Simulation summary

At the transition-state theory on HSE06-D3(BJ)//r2SCAN+rVV10 level, MoO2Cl2 adsorbed on a full inhibitor layer of acetic acid (bound by AcOH + OH* → C2H3O2* + H2O; 6.7 per nm²) on a-HfO2 with a surface OH coverage of 6.7 per nm² (surface cell area 1.19 nm², p = 10 Pa) (remark: not checked against measurements; one patch of a glass that a learned potential made; with estimated vibrations) shows a log10 of the equilibrium fractional coverage of the molecular (non-dissociated) precursor state at 400 °C, ignoring its reactions of -5.6.
According to transition-state theory on r2SCAN+rVV10, the reaction Ru(tmm)(CO)3 → Ru(tmm)(CO)2* + CO* (Ru(tmm)(CO)3 = tricarbonyl(trimethylenemethane)ruthenium) on bare W(110) (1.13 nm² cell, gas at 10 Pa) (remark: this method missed its lab check on sticking probabilities; the adsorbed molecule has a nearly broken bond; the product can fall back, so it assumes a further step that takes 1 s; with estimated vibrations) has a log10 of the net rate per site in s⁻¹ at 150 °C, ignoring competing reactions of 3.3, a log10 of the net rate per site in s⁻¹ at 250 °C, ignoring competing reactions of 2.7, a log10 of the net rate per site in s⁻¹ at 350 °C, ignoring competing reactions of 2.3 and a log10 of the net rate per site in s⁻¹ at 450 °C, ignoring competing reactions of 2.0.
According to PBEsol + Boltzmann transport with a constant mean free path, ZrMoP (space group P-62m) (r2SCAN structure) (remark: the same calculation in r2SCAN missed its lab check; the mean Hall coefficient's sign depends on the scattering that is assumed; so anisotropic that a polycrystal's value can lie far from the mean) has a low-field Hall coefficient R0 for H ∥ a at T = 295 K of 6.61 ×10⁻¹⁰ m³/C, an ordinary part of the weak-field Hall coefficient at 295 K for H//c (RH < 0 if electron-like) of -1.57 ×10⁻¹⁰ m³/C and an ordinary RH at 295 K (low-field limit, directional average, negative if electron-like) of 3.88 ×10⁻¹⁰ m³/C.
At the r2SCAN meta-GGA level, one added water molecule (whole or as two hydroxyls) in amorphous Ga-Zn oxide (Ga:Zn = 2:1) (at a site beside a void where it rests at charge 0 as two hydroxyls, with O bonded to Ga at 1.88 Å, Ga at 1.95 Å, and O bonded to Ga at 1.83 Å, Fermi level at the conduction band minimum, against water vapour) (remark: a learned potential made the glass; not checked against measurements, and a related check on crystals missed; without dispersion; one site in one model; includes a lasting rearrangement of the glass) shows an E_form, charge state 0 of -1.05 eV.
According to HSE06 on r2SCAN+rVV10 geometries, zinc-blende-type AlN alloyed with In at a cation fraction of 33.3% (fully relaxed Al32In16N48 supercell, one special quasi-random structure) (remark: not checked against measurements) has a valence band top measured from that of the wurtzite phase, using anion alignment of 0.01 eV and a conduction band minimum relative to that of the wurtzite phase, anion-aligned of -0.19 eV.
At the HSE06 hybrid DFT level, a B_C center in silicon carbodiimide nitride (space group Aea2) shows a d_min(B–N), q = 0 of 1.30 Å, a displacement of B from the lattice site in charge state 0 of 0.11 Å, a d_min(B–N), q = -1 of 1.30 Å and a displacement of B from the lattice site in charge state -1 of 0.10 Å.
According to ωB97X-D3(BJ), gaseous Ti(NCO)4 (name: tetrakis(isocyanato)titanium) has a ZPE of 1.471 eV.
At the r2SCAN + defect scattering theory level, Sn on Ni's site in NiAl (space group Pm-3m) (remark: not checked against measurements; may not be converged with the cell's size) shows a residual resistivity per atomic percent in the dilute limit of 3.37 μΩ cm per at.%.